Calculated properties

| compound | symmetry | functional | computed smallest direct gap [eV] |
|---|---|---|---|
| PbMg4SeTe4 | R3m, rhombohedral | DFT (LDA) | 1.541 |
| ScInAlN3 | P3m1, trigonal | r2SCANh | 3.467 |